Calculated properties

Within r2SCAN, Ca3CuAg3 (space group C2/m) is found to have a ΔH_f of -0.24 eV/atom.
BaCeCuSe2S (space group Cmcm) was studied in r2SCAN+rVV10, where its ΔH_f equals -1.89 eV/atom.
monoclinic KTl2PdF6 (space group P2_1/c) was studied in r2SCAN, where its ΔH_f equals -2.02 eV/atom.
orthorhombic Ca2Pt3Ge4 (space group Cmce) was studied in r2SCAN, where its ΔH_f equals -0.72 eV/atom.
orthorhombic La2GaSb (space group Cmcm) was studied in r2SCAN+rVV10, where its ΔH_f equals -1.05 eV/atom.
monoclinic CuNb2O6 (space group C2/m) was studied in r2SCAN+U, where its ΔH_f equals -2.47 eV/atom.
Within r2SCAN, orthorhombic YPt2Zn5 (space group Immm) is found to have a ΔH_f of -0.58 eV/atom.
triclinic C13H12N2O2 (space group P-1) was studied in r2SCAN+rVV10, where its ΔH_f equals -0.05 eV/atom.
tetragonal Y2Zr2O5S2 (space group I4/mmm) was studied in r2SCAN, where its ΔH_f equals -3.35 eV/atom.
BiB2O4F (space group P32) was studied in r2SCAN, where its ΔH_f equals -2.37 eV/atom.
Within r2SCAN, Ca2GaRhO5 (space group Cmc21) is found to have a ΔH_f of -2.30 eV/atom.
Within r2SCAN, monoclinic MgPd3P (space group P2_1/c) is found to have a ΔH_f of -0.59 eV/atom.